* the aqueous cleavage of the Ge-Ge bond of GeF3-GeH3 (a cluster model of germanium) by F⁻, 3 further explicit waters, etchant at 1 mol/L, associative path: r2SCAN-D4/SMD//B3LYP-D4 (remark: this method missed its lab check) Gibbs energy of the product complex relative to the separated reactants (25 °C) -20.0 kJ/mol
* aqueous GeH(OH)2-SiH3 + OH⁻ reaction (Ge–Si cleavage, SiGe cluster model), 3 additional explicit water molecules, 1 M etchant, associative mechanism: ωB97M-V/C-PCM//B3LYP-D4 (remark: this method missed its lab check) Gibbs energy of the product complex relative to the separated reactants (25 °C) -25.4 kJ/mol
* the aqueous cleavage of the Si-O bond of SiF3-OH by acid hydrolysis with H3O⁺, 3 further explicit waters, etchant at 1 mol/L, associative path: ωB97M-V/SMD//B3LYP-D4 (remark: this method missed its lab check; probably too high, as the hydronium must stay beside the bond) Gibbs energy of the product complex relative to the separated reactants (25 °C) 32.2 kJ/mol
* Si-N bond-breaking reaction in wet etching of silicon nitride by aqueous F⁻ (cluster model Si(NH2)3-NHSi(NH2)3), 3 additional explicit water molecules, 1 M etchant, associative mechanism: LC-ωPBE-D3(BJ)/SMD//B3LYP-D4 (remark: this method missed its lab check) Gibbs energy of the product complex relative to the separated reactants (25 °C) 54.8 kJ/mol
* the aqueous cleavage of the Si-O bond of SiF3-OPO(OH)2 (a cluster model of phosphosilicate glass) by water, 3 further explicit waters, in pure water, associative path: ωB97M-V/C-PCM//B3LYP-D4 (remark: this method missed its lab check) Gibbs energy of the product complex relative to the separated reactants (25 °C) -31.6 kJ/mol
* the aqueous cleavage of the Si-O bond of Si(OH)2-O in the ring Si(OH)2O(Si(OH)2O)2 (a cluster model of strained SiO2) by acid hydrolysis with H3O⁺, 3 further explicit waters, etchant at 1 mol/L, associative path: ωB97M-V/C-PCM//B3LYP-D4 (remark: this method missed its lab check; probably too high, as the hydronium must stay beside the bond) Gibbs energy of the product complex relative to the separated reactants (25 °C) 41.1 kJ/mol
* the aqueous cleavage of the Si-O bond of Si(OH)-O at a corner of the prism Si6O9, on the edge between its two triangles, whose other corners bear H (a cluster model of SiO2) by water (helped by H3PO4), 3 further explicit waters, etchant at 1 mol/L, associative path: ωB97M-V/SMD//B3LYP-D4 (remark: this method missed its lab check) Gibbs energy of the product complex relative to the separated reactants (25 °C) 42.4 kJ/mol
* aqueous Si(OH)2F-OSi(OH)3 + HF + H3O⁺ reaction (Si–O cleavage, SiO2 cluster model), reactants plus 3 explicit H2O, preformed etchant complex conc. 1 M, associative mechanism: r2SCAN-D4/SMD//B3LYP-D4 (remark: this method missed its lab check) Gibbs energy of the product complex relative to the separated reactants (25 °C) 13.7 kJ/mol
* H3PO4-assisted aqueous Si–N bond hydrolysis at Si(NH2)2-NH in the cyclic silicon nitride cluster model Si(NH2)2NH(SiH2NH), 3 additional explicit water molecules, 1 M etchant, associative mechanism: ωB97M-V/SMD//B3LYP-D4 (remark: this method missed its lab check) Gibbs energy of the product complex relative to the separated reactants (25 °C) -152.4 kJ/mol
* Si-Si bond cleavage in Si(OH)3-SiH3 (a cluster model of silicon) by OH⁻ in aqueous solution, 2 additional explicit water molecules, 1 M etchant, associative mechanism: ωB97M-V/SMD//B3LYP-D4 (remark: this method missed its lab check) Gibbs energy of the product complex relative to the separated reactants (25 °C) -127.6 kJ/mol
* aqueous cleavage of the Si-H bond of Si-H at a corner of a ten-atom cage cut from silicon and capped with H, as on a (111) face (a cluster model of silicon) by F⁻, 3 additional explicit water molecules, 1 M etchant, associative mechanism: ωB97M-V/SMD//B3LYP-D4 (remark: this method missed its lab check) Gibbs energy of the product complex relative to the separated reactants (25 °C) -2.3 kJ/mol
* aqueous reaction Si(OH)3-N(SiH3)2 + H2PO4⁻ (Si–N scission, SiN_x cluster model), 3 additional explicit water molecules, 1 M etchant, associative mechanism: r2SCAN-D4/SMD//B3LYP-D4 (remark: this method missed its lab check) Gibbs energy of the product complex relative to the separated reactants (25 °C) -26.1 kJ/mol
* cleavage of the Si–O bond in the borosilicate glass model cluster SiF3-OB(OH)2 by aqueous H3PO4, 3 additional explicit water molecules, 1 M etchant, associative mechanism: ωB97M-V/SMD//B3LYP-D4 (remark: this method missed its lab check) Gibbs energy of the product complex relative to the separated reactants (25 °C) 16.5 kJ/mol
* breaking of the silicon–silicon bond in SiH2(OH)-Si(SiH3)(GeH3)2 (a molecular model of SiGe) by the HF2⁻ ion in water, 3 additional explicit water molecules, 1 M etchant, associative mechanism: PBE0-D3(BJ)/SMD//B3LYP-D4 (remark: this method missed its lab check) Gibbs energy of the product complex relative to the separated reactants (25 °C) -63.7 kJ/mol
* cleavage of the Y–O bond by H3PO4 in water for the Y(OH)F(H2O)-OY(OH)2(H2O) cluster model of Y2O3, with 3 extra explicit water molecules and 1 M etchant, route where the new group first attaches to the metal: ωB97M-V/SMD//B3LYP-D4 (remark: this method missed its lab check; includes the metal's uptake of water; the metal may hold too few waters; forms with a further bridge, which can be much lower, were left out) Gibbs energy of the product complex relative to the separated reactants (25 °C) -144.4 kJ/mol
* cleavage by aqueous H3PO4 of the Ti–N bond in a Ti(OH)3-NH2 cluster modeling the oxidized surface of titanium nitride, with 3 extra explicit water molecules and 1 M etchant, route where the new group first attaches to the metal: ωB97M-V/SMD//B3LYP-D4 (remark: this method missed its lab check; includes the metal's uptake of water; the metal may hold too few waters) Gibbs energy of the product complex relative to the separated reactants (25 °C) -51.6 kJ/mol